| Crystal | System | Functional | Remark | Result |
|---|---|---|---|---|
| clean α-Al2O3(0001) surface | surface O atom (bonded to 3 Al, and to Si of the adsorbate; level with the adsorbate-free surface's top heavy atom) beside reacted trisilylamine (split into H8NSi3 (on Al and O) and H (on Al)), surface concentration Γ = 0.73 nm⁻² | HSE06 ΔSCF on r²SCAN+rVV10 geometries | its lab check passed, but had no case like this; other products may be lower | O 1s BE (vs. E_vac of the adsorbate-free surface, one-point calibration to experiment) 535.57 eV; O 1s chemical shift referenced to the substrate's own O 1s line 0.33 eV |
| amorphous HfO2 with 6.7 F per nm² | surface O atom (bonded to 3 Hf; 2.7 Å below the surface's top heavy atom; one of 12 alike) | r²SCAN ΔSCF on r²SCAN+rVV10 geometries | its lab check passed, but had no case like this; one small patch, and a learned potential made the glass; the surface is metastable, as it has a lower form | O 1s binding energy (referenced to the vacuum level, calibrated to one measured line) 535.73 eV; O 1s chemical shift referenced to the substrate's own O 1s line 0.10 eV; initial-state contribution to the O 1s core-level shift relative to the substrate peak 0.05 eV; final-state (screening) contribution to the O 1s binding energy shift from the substrate line 0.05 eV |
| clean (111) surface of rhodium | O atom (in C4H10AlO; bonded to C and Al, and to Rh of the surface) of reacted AlMe2(OiPr) (split into C4H10AlO (on Rh) and CH3 (on Rh)), surface concentration Γ = 1.01 nm⁻² | RPBE ΔSCF on r²SCAN+rVV10 geometries | its lab check passed, but had no case like this; other products may be lower | EB(O 1s) (EF = 0, calibrated to one experimental line) 530.92 eV |
| bare (100) face of TiN | O atom (in C2F3O2; bonded to C, and to Ti of the surface; one of 2 alike) of reacted CF3COOH (split into C2F3O2 (on Ti) and H (on N)), surface concentration Γ = 0.86 nm⁻² | PBEsol ΔSCF on r²SCAN+rVV10 geometries | its lab check passed, but had no case like this; other products may be lower | EB(O 1s) (EF = 0, calibrated to one experimental line) 532.26 eV |
| a-SiO2 (4.1 OH/nm²) | surface O atom (bonded to Si, and to B of the adsorbate; 0.8 Å below the adsorbate-free surface's top heavy atom; one of 2 alike) beside the adsorbed product of the step O-H* + O-BCl2* → (O)2BCl* + HCl (earlier: BCl3 binds at O-H and loses Cl as HCl), surface concentration Γ = 0.69 nm⁻² | r²SCAN ΔSCF on r²SCAN+rVV10 geometries | its lab check passed, but had no case like this; one small patch, and a learned potential made the glass; the surface is metastable, as it has a lower form; the product may have lower forms | O 1s BE (vs. E_vac of the adsorbate-free surface, one-point calibration to experiment) 538.44 eV; O 1s chemical shift referenced to the substrate's own O 1s line 0.23 eV; initial-state contribution to the O 1s core-level shift relative to the substrate peak -0.03 eV; final-state (screening) contribution to the O 1s binding energy shift from the substrate line 0.26 eV |
| monoclinic HfO2(010) between TiN(001) electrodes with 3.7 more O per nm² | O atom (bonded to 3 Hf at 2.00 to 2.08 Å; 3.1 Å from the defect's centre; 4.4 Å into the monoclinic HfO2(010) from the electrode's outer plane) at interstitial O (1.7 Å into the monoclinic HfO2(010) from the electrode's outer plane) in a stack | LAK ΔSCF on r²SCAN geometries | atoms' shifts narrowly missed their lab check; one small model of the interface; includes a wider rearrangement of the stack; the oxide's binding energies are probably too high | EB(O 1s) relative to EF, calibrated to one measured peak 530.74 eV |
| Ir(111)-(2×2) with 0.25 ML of O in fcc sites | O atom (bonded to H and C, and to Ir of the surface) of intact adsorbed hexafluoroacetylacetone (enol), surface concentration Γ = 0.98 nm⁻² | r²SCAN ΔSCF on r²SCAN+rVV10 geometries | its lab check passed, but had no case like this; a bond of the surface opens | EB(O 1s) (EF = 0, calibrated to one experimental line) 532.64 eV |
| a-InGaZnO4 (6.9 OH/nm²) | O atom (bonded to H and C; donating an H bond to O) of intact adsorbed acetic acid, surface concentration Γ = 0.86 nm⁻² | r²SCAN ΔSCF on r²SCAN+rVV10 geometries | its lab check passed, but had no case like this; one small patch, and a learned potential made the glass; the surface is metastable, as it has a lower form | O 1s BE (vs. E_vac of the adsorbate-free surface, one-point calibration to experiment) 538.30 eV; O 1s chemical shift referenced to the substrate's own O 1s line 3.76 eV; initial-state contribution to the O 1s core-level shift relative to the substrate peak 2.10 eV; final-state (screening) contribution to the O 1s binding energy shift from the substrate line 1.66 eV |
| bare (100) face of MgO | surface O atom (bonded to 4 Mg, and to Si of the adsorbate; 0.5 Å above the adsorbate-free surface's top heavy atom) beside intact adsorbed SiH2Cl2, surface concentration Γ = 0.71 nm⁻² | r²SCAN ΔSCF on r²SCAN+rVV10 geometries | its lab check passed, but had no case like this; a bond of the surface opens | O 1s BE (vs. E_vac of the adsorbate-free surface, one-point calibration to experiment) 535.87 eV; O 1s chemical shift referenced to the substrate's own O 1s line 2.00 eV; initial-state contribution to the O 1s core-level shift relative to the substrate peak 2.00 eV; final-state (screening) contribution to the O 1s binding energy shift from the substrate line 0.00 eV |
| anatase TiO2(001) hydroxylated to 4.7 terminal OH groups/nm² | surface O atom (bonded to Ti, and to In of the adsorbate; accepting an H bond from O; 0.1 Å below the adsorbate-free surface's top heavy atom) beside the adsorbed product of the step O-H* + InMe3 → O-InMe2* + CH4, surface concentration Γ = 0.78 nm⁻² | HSE06 ΔSCF on r²SCAN+rVV10 geometries | its lab check passed, but had no case like this; the real surface's full reconstruction is left out; the product may have lower forms | O 1s BE (vs. E_vac of the adsorbate-free surface, one-point calibration to experiment) 535.39 eV; O 1s chemical shift referenced to the substrate's own O 1s line -0.37 eV |
| HfO2/GaN(0001) interface | mean line of the regular O atoms inside the amorphous HfO2 in a stack | HSE06 ΔSCF | one small model of the interface | EB(O 1s) vs. GaN VBM, calibrated on one measured line 528.29 eV |
| adsorbate-free CoSi2(111) cut to expose an intact Si-Co-Si sandwich layer | O atom (bonded to O, and to Si and Co of the surface; one of 2 alike) of intact adsorbed O3, surface concentration Γ = 0.91 nm⁻² | RPBE ΔSCF on r²SCAN+rVV10 geometries | its lab check passed, but had no case like this; at best metastable, as a reacted form is lower | EB(O 1s) (EF = 0, calibrated to one experimental line) 531.76 eV |
| TaN(001)/a-SiO2/TaN(001) (+4.0 O/nm²) | O atom (bonded to 2 Si at 1.70 Å and 1 Ta at 2.72 Å; 2.6 Å into the amorphous SiO2 from the electrode's outer plane) in a stack | LAK ΔSCF on r²SCAN geometries | atoms' shifts narrowly missed their lab check; one small model of the interface; the oxide's binding energies are probably too high | EB(O 1s) relative to EF, calibrated to one measured peak 532.97 eV |
| clean (111) surface of copper | O atom (bonded to C; O-C 1.17 Å; one of 2 alike) of intact adsorbed tricarbonyl(1,3-cyclohexadiene)ruthenium, surface concentration Γ = 1.14 nm⁻² | RPBE ΔSCF on r²SCAN+rVV10 geometries | its lab check passed, but had no case like this; at best metastable, as a reacted form is lower | EB(O 1s) (EF = 0, calibrated to one experimental line) 531.70 eV |